## the reaction Rh(hfac)* + H* → Rh* + Hhfac* on Rh(111), Hhfac: hexafluoroacetylacetone (enol), hfac: hexafluoroacetylacetonate
rev-vdW-DF2 results
remark: the saddle is only one stage's, and another may be higher; DFT didn't follow the whole path
Rh-O distance in the transition state (breaking bond): 2.11 Å
O-H distance in the transition state (forming bond): 1.47 Å
magnitude of the transition state's imaginary frequency (rigid slab): 764 cm-1
net Bader charge on the adsorbate in the transition state: -0.45 e
zero-point correction to the forward barrier: -0.05 eV